{"compound": "MoOBr on Mo(110)", "method": "r²SCAN+rVV10//rev-vdW-DF2", "remark": "the same calculation in rev-vdW-DF2 missed its lab check on binding energies", "G_ads (harmonic), 10 Pa, 200 °C [eV]": -4.62, "G_ads (harmonic), 10 Pa, 300 °C [eV]": -4.32, "G_ads (harmonic), 10 Pa, 400 °C [eV]": -4.03}